crystal	space group	case	method	remark	result
polar orthorhombic (Pca21) ZrO2	-	(001) film at 0% biaxial strain, uniform polarization reversal through the tetragonal structure	DFT-r2SCAN	the same calculation in r2SCAN+rVV10 missed its lab check; real films switch at far lower fields	forward-switching intrinsic E_c, from the steepest gradient of the energy–polarization path 10.6 MV/cm; intrinsic E_c from the steepest slope of the path (backward) 10.6 MV/cm
centrosymmetric orthorhombic HfO2 (Pbcn)	-	clamped to the polar phase's (111) plane at +2% biaxial strain, in its own lowest orientation	HSE06 on r2SCAN+rVV10 geometries	not checked against measurements	energy difference from the polar Pca2_1 film, E − E_film(Pca2_1) 9.3 meV per formula unit
β-SiC	-	Bi atom occupying a C lattice site, charge +1	DFT-r2SCAN	-	diagonal element of the isotropic on-site force-constant matrix of Bi 27.4 eV/Å²
Ru(chd)(CO)3 adsorbed on Ru(10-11)	-	chd: 1,3-cyclohexadiene	detailed balance with unit sticking on rev-vdW-DF2	this method missed its lab check on binding energies; some starts fell apart, so it may be short-lived	log10 of the desorption rate constant in s⁻¹ at 200 °C -28.7; log10 of the desorption rate constant in s⁻¹ at 300 °C -20.2; log10 of the desorption rate constant in s⁻¹ at 400 °C -14.3
Si dangling bond (backed by three O) with Sb in place of the Si near the interface of SiO2 on Si(001)	-	3.1 Å into the amorphous SiO2 from interface 1	HISS	one site in one model; shallow levels aren't counted	stable defect charge state q from VBM to CBM of Si 0.00 e
amorphous 3:2:1 indium-gallium-zinc oxide	-	O atom (neighbours Ga at 1.80 Å (which has 5 O), Zn at 2.03 Å (5 O), In at 2.11 Å (6 O)), defect-free, quenched sample 2	r2SCAN ΔSCF	not checked against measurements; a learned potential made the glass	O 1s binding energy relative to the average for oxygen in the defect-free film -0.75 eV
clean RuAl(110)	-	surface Ru atom (bonded to 6 Al and 4 Ru, and to C of the adsorbate; 0.1 Å above the adsorbate-free surface's top heavy atom; Ru-Al 2.53 to 2.67 Å, Ru-Ru 2.93 to 3.08 Å, Ru-adsorbate C 1.87 Å) beside reacted W(CO)6 (split into C4O4W (on Al and Ru) and 2 × CO (on Ru)), coverage 1.00 per nm²	r2SCAN on r2SCAN+rVV10 geometries	other products may be lower	Q_Bader of Ru (ground state) -1.58 e; QTAIM charge of Ru in the presence of the core hole, including the hole's charge -1.52 e
the gas-phase reaction Si(OCH3)3(CH2CH2CH3) + SiF(OH)(OSiH3)2 → Si(OCH3)2(CH2CH2CH3)(OSiF(OSiH3)2) + CH3OH	-	second reactant: a molecular model of a silanol beside a fluoride; surface modeled: silica	transition-state theory with Eckart tunneling on r2SCAN-D4//ωB97X-D3(BJ)	not checked against measurements	log10 of the high-pressure-limit rate constant (cm³ molecule⁻¹ s⁻¹) at 100 °C -26.2; log10 of the high-pressure-limit rate constant (cm³ molecule⁻¹ s⁻¹) at 200 °C -24.6; log10 of the high-pressure-limit rate constant (cm³ molecule⁻¹ s⁻¹) at 300 °C -23.5; log10 of the high-pressure-limit rate constant (cm³ molecule⁻¹ s⁻¹) at 400 °C -22.6
beta-Ga2O3	C2/m	C on O's site, on the 4i site with 3 Ga neighbours at a mean 1.87 Å	r2SCAN with HSE06 band edges	a charge may not be stable	zero-phonon line for electron capture in charge state +1 2.24 eV; reorganisation energy λ for electron capture by a centre of charge +1 1.38 eV; mean phonon energy of the q → q − 1 electron-capture transition with q = +1 78 meV; lower-bound estimate of the Huang–Rhys parameter S for electron trapping in charge state +1 17.9; classical nonradiative multiphonon (NMP) barrier for electron capture in charge state +1 0.13 eV; 300 K emission peak width (FWHM) for capture of a CBM electron by the +1 charge state 0.81 eV
rutile TiO2 with 2 Al for Ti and 1 O vacancy in 8 formula units	-	lowest arrangement found, (100) film at +2% biaxial strain, space group P1, the ideal rutile cell's axes	DFT (LDA)	not checked against measurements	lattice constant a 4.398 Å; unit-cell dimension b 4.594 Å; unit-cell dimension c 2.986 Å; unit-cell volume per formula unit (V/Z) 30.15 Å³; maximum deviation from 90° of the angles between lattice vectors 1.8 deg
polar orthorhombic (Pca21) Hf0.5Zr0.5O2 with Gd on 6.25% of the cation sites and Ta on 6.25% of the cation sites	-	stress-free, one quasi-random Hf14Zr14Gd2Ta2O64 cell, single domain, axis 1 the long one and 3 along the polarization as counted from fluorite	DFT-PBEsol	not checked against measurements	piezoelectric strain coefficient d33 -2.5 pm/V; piezoelectric strain coefficient d31 -2.8 pm/V; piezoelectric strain coefficient d32 -2.3 pm/V; piezoelectric strain coefficient d15 -2.8 pm/V; piezoelectric strain coefficient d24 9.2 pm/V; d33,f of a substrate-clamped film along the c axis -4.17 pm/V
the reaction SiBr2Cl* → SiBr2* + Cl* on Si-terminated tetragonal MoSi2(112)	-	-	optB88-vdW//rev-vdW-DF2	not checked against measurements	Δ_rE for separately adsorbed species -0.31 eV
gaseous sulfuryl chloride (SO2Cl2)	-	O atom (bonded to S; one of 2 alike), isolated molecule	HSE06 ΔSCF on r2SCAN+rVV10 geometries	-	binding energy E_b of the oxygen 1s level with respect to the vacuum level on a scale anchored to one measured peak 539.49 eV; ΔE_B(O 1s) relative to O bound to 2 H in H2O(g) -0.41 eV
zinc-blende SiGe	F-43m	vacancy of Si, an ordered alloy, net spin 3 μB at charge -1 and 2 μB at charge -2	HISS	the spin is unsure; such values missed their lab check	vertical defect-to-conduction-band transition energy, initial charge -2 0.38 eV; vertical luminescence energy for valence-band hole capture, initial defect charge -2 0.97 eV; vertical absorption energy for exciting a valence band electron to the defect at charge -1 1.34 eV
Sn-doped InGaZnO4 (R3m, 4% of Ga sites, 4.9×10²⁰ cm⁻³)	-	crystal with Ga and Zn in separate layers, periodic array of neutral dopants, at the undoped r2SCAN lattice, no spin-orbit coupling	LAK on r2SCAN geometries	not checked against measurements	dopant-induced VB edge shift (host-core reference) -0.012 eV; band-unfolding weight of the VBM state 98 %; atom-projected weight of Sn at the valence band edge E_V 0.0 %; CBM energy of the doped crystal relative to the pristine CBM, after alignment at the host cores -0.074 eV; conduction-band-edge spectral weight after doping 98 %; proportion of the CBM wavefunction residing on Sn 2.5 %
Cu3Sn	P63/mmc	-	DFT-PBEsol	-	lattice constant a 5.4878 Å; cell length c 4.2437 Å